Within DFT-PBEsol, MgGe2S2Se (Immm, no. 71) (remark: without LO-TO splitting) is found to have a highest optical phonon frequency at Γ of 241 cm-1.
NaIrS2 (R3m, no. 160) was studied in DFT (r2SCAN), where its minimum optical phonon frequency ω_min at the Γ point (imaginary modes negative) equals 112.0 cm-1, its average high-frequency dielectric constant equals 8.482 and its directionally averaged long-wavelength refractive index equals 2.912.
Within MGGAC, ZrRuAl2 (F-43m) is found to have a directional harmonic mean hole mass ⟨1/mh*⟩⁻¹ of 0.459 mₑ.
AgAlB4 (P6/mmm, no. 191) was studied in TM, where its calculated electronic band gap equals 0.00 eV.
Within hybrid DFT (HSE06), HfNi2Si2 (I4/mmm, no. 139) (at 5 gigapascals) is found to have a density of electronic states g(E) within roughly 0.2 eV on either side of the Fermi level of 0.332 states/eV per atom.
Sr3P2 (P-3m1, no. 164) was studied in DFT-PBEsol, where its average volume per atom equals 29.4 Å3/atom.
Within WC, Nb2CSi (Pmm2, no. 25) (in the unit cell of W2CSi) is found to have a density of electronic states g(E) within roughly 0.2 eV on either side of the Fermi level of 0.687 states/eV per atom and a Fermi-surface average of vF of 2.946 10⁵ m/s.
Within QSGW, SrSnSb2O8 (C2/m, no. 12) is found to have a calculated electronic band gap of 5.05 eV.